[r²SCAN] Sc₃Se₄ (C2/m, #12): average atomic basin volume of scandium from Bader analysis = 10.9 Å³, average atomic basin volume of selenium from Bader analysis = 31.9 Å³
[r2SCAN+U] V₂O₃ (P1, #1): electron band mass = 20.00 m₀
[r²SCAN] Rh₂CuGa (Fm3̄m, #225): electronic DOS at the Fermi energy = 0.80 per eV per atom
[r²SCAN] Sc₃In₂Al (P4/mmm, #123): plasma frequency ωp = 3.40 eV, rms electron group velocity at EF = 4.12 ×10⁵ m/s, electrical resistivity times electron MFP = 19.2 ×10⁻¹⁶ Ω m², smallest principal plasma frequency = 2.70 eV, maximum Drude plasma frequency = 3.71 eV, ρ0λ along the best axis = 16.3 ×10⁻¹⁶ Ω m²
[r2SCAN+U+rVV10] FeSi₂O₆ (C2/c, #15): electron occupation of the 3d subshell per iron atom = 5.6, VBM-referenced center of mass of the occupied Fe 3d partial DOS = -5.22 eV, electron occupation of the 3p subshell per silicon atom = 0.9, VBM-referenced center of mass of the occupied Si 3p partial DOS = -4.73 eV, electron occupation of the 2p subshell per oxygen atom = 5.1, VBM-referenced center of mass of the occupied O 2p partial DOS = -2.84 eV
[r²SCAN] LaPtF₇ (P2₁/c, #14): electron effective mass mn* (density of states) = 16 m₀, effective density of states in the conduction band at 300 K = 1.6e+21 cm^-3, energy separation between the two lowest conduction bands = 0.00 eV, effective mass (holes) = 9.0 m₀, m*_DOS,h = 16 m₀, effective density of states in the valence band at 300 K = 1.6e+21 cm^-3
[r2SCAN+U+rVV10] Cs2AgVCl6 (C2/m): electron effective mass along b = 10 m₀
[r2SCAN+U+rVV10] KNiBr₃ (P6₃/mmc, #194): hole effective mass in the ab plane = 1.5 m₀, c-axis hole effective mass = 7.3 m₀
[r²SCAN] NiCuGa₆ (Cmmm, #65): average partial charge on nickel by Bader partitioning = -0.48 e, average partial charge on copper by Bader partitioning = -0.30 e, average partial charge on gallium by Bader partitioning = 0.13 e
[r2SCAN+rVV10] ZrSnSe4 (Cmc21): EFG Vzz (Zr) = -2.29 ×10²¹ V/m², quadrupole asymmetry parameter for zirconium = 0.61, abs(CQ) for Zr = 9.73 MHz, highest-frequency Zr NQR line = 2.75 MHz, EFG Vzz (Sn) = -22.1 ×10²¹ V/m², quadrupole asymmetry parameter for tin = 0.26
[r²SCAN] EuHfP₂ (R3̄m, #166): volume per atom = 21.4 Å3/atom
[r²SCAN] Ta4AuSiC2 (P-6m2): volume per atom = 14.3 Å3/atom
[r2SCAN+rVV10] C₁₁H₁₄Ag₂I₃NS₂ (P1̄, #2): hydrostatic pressure coefficient of the energy gap = 56.4 meV/GPa, calculated ∂Eg/∂(ln V) = -0.72 eV, calculated dE_g^dir/d ln V = -0.81 eV, bulk modulus under hydrostatic loading = 12.7 GPa
[r²SCAN] BaHgBe2F8 (C2/m): me* (2° from [001]) = 1.8 m₀, conduction-band effective mass normal to that direction = 1.0 m₀
[r2SCAN+rVV10 shifted to the HSE06 gap] ordered W₀.₇₅Mo₀.₂₅Te₂ (P6̄m2, #187): calculated absorption onset energy minus bandgap = 0.19 eV, direct optical absorption onset E_onset at 10 μm⁻¹ = 1.59 eV, direct contribution to the absorption coefficient at 589 nm = 25 per μm, maximum theoretical PV efficiency for a 0.5-micrometer-thick absorber (direct absorption only) = 28.3 %
[r²SCAN] LaIr₃Si₇ (R3̄c, #167): E_coh (SOC) = 5.75 eV/atom
[r²SCAN] ScTiAg₄Al₂ (P4/mmm, #123): electron occupation of the 3d subshell per scandium atom = 2.0, EF-referenced center of mass of the occupied Sc 3d partial DOS = -2.24 eV, electron occupation of the 3d subshell per titanium atom = 3.0, EF-referenced center of mass of the occupied Ti 3d partial DOS = -1.77 eV, electron occupation of the 4d subshell per silver atom = 9.7, EF-referenced center of mass of the occupied Ag 4d partial DOS = -5.75 eV
[r²SCAN] Ti2NbMo3 (Cmmm): average partial charge on titanium by Bader partitioning = 1.12 e, average partial charge on niobium by Bader partitioning = 0.44 e, average partial charge on molybdenum by Bader partitioning = -0.89 e
[r2SCAN+rVV10] AsTe (P3̄m1, #164): L* (CIELAB colour) = 91, CIELAB a* = -1, colour coordinate b* = -1, CIELAB chroma = 2
[r2SCAN+U] K₂BaNpO₅ (Immm, #71): modulus of the Np atomic spin moment with SO coupling = 0.96 μ_B
[r²SCAN] EuMgPd (Pnma, #62): electron occupation of the 5d subshell per europium atom = 1.8, EF-referenced center of mass of the occupied Eu 5d partial DOS = -2.17 eV, electron occupation of the 4f subshell per europium atom = 6.8, EF-referenced center of mass of the occupied Eu 4f partial DOS = -0.39 eV, electron occupation of the 4d subshell per palladium atom = 9.5, EF-referenced center of mass of the occupied Pd 4d partial DOS = -3.14 eV
[r²SCAN] MnNi₇As₂ (I4/mmm, #139): EFG Vzz (Mn) = -0.85 ×10²¹ V/m², quadrupole asymmetry parameter for manganese = 0.00, abs(CQ) for Mn = 6.75 MHz, highest-frequency Mn NQR line = 2.03 MHz, EFG Vzz (As) = 0.18 ×10²¹ V/m², quadrupole asymmetry parameter for arsenic = 0.00
[r2SCAN+rVV10] Ag₂As₂Se₅ (C2/m, #12): rigidity modulus = 11.6 GPa, tensile modulus = 30.5 GPa, Poisson's ratio ν = 0.31, volumetric mass density = 5.52 g/cm3, bulk modulus under hydrostatic loading = 23.1 GPa, universal elastic anisotropy index = 1.8
[r²SCAN] Rb₂GdTmO₄ (P3̄m1, #164): formation energy per atom = -2.94 eV/atom
[r²SCAN] Ba₂PdPtZn₆ (Fm3̄m, #225): calculated electronic band gap = 0.00 eV
[r²SCAN] Sr₂ZnRuO₆ (P2₁/c, #14): minimum ruthenium–oxygen bond distance d_min = 1.91 Å, minimum zinc–oxygen bond distance d_min = 2.06 Å, minimum strontium–oxygen bond distance d_min = 2.54 Å
[r2SCAN+rVV10] PbIn2Br6 (R3): electron band mass = 0.82 m₀
[r2SCAN+U] Rb₂PbPuBr₈ (P2/m, #10): minimum plutonium–bromine bond distance d_min = 2.74 Å, minimum lead–bromine bond distance d_min = 2.91 Å, minimum rubidium–bromine bond distance d_min = 3.30 Å
[r2SCAN+rVV10] Cs₃Bi₂PuTe₆ (C2/m, #12): EFG Vzz (Bi) = -3.62 ×10²¹ V/m², quadrupole asymmetry parameter for bismuth = 0.37, abs(CQ) for Bi = 37.0 MHz, highest-frequency Bi NQR line = 6.09 MHz
[r²SCAN] CsK₂B₄PO₁₀ (P1̄, #2): average partial charge on cesium by Bader partitioning = 0.90 e, average partial charge on potassium by Bader partitioning = 0.88 e, average partial charge on boron by Bader partitioning = 2.43 e, average partial charge on phosphorus by Bader partitioning = 3.85 e, average partial charge on oxygen by Bader partitioning = -1.63 e
[r2SCAN+U+rVV10] Sr₂MnBr₆ (P2₁/c, #14): average partial charge on strontium by Bader partitioning = 1.61 e, average partial charge on manganese by Bader partitioning = 1.34 e, average partial charge on bromine by Bader partitioning = -0.76 e
[r²SCAN] YbSi₃ (I4/mmm, #139): plasma frequency ωp = 3.39 eV, rms electron group velocity at EF = 3.61 ×10⁵ m/s, electrical resistivity times electron MFP = 17.1 ×10⁻¹⁶ Ω m², smallest principal plasma frequency = 3.24 eV, maximum Drude plasma frequency = 3.46 eV, ρ0λ along the best axis = 16.5 ×10⁻¹⁶ Ω m²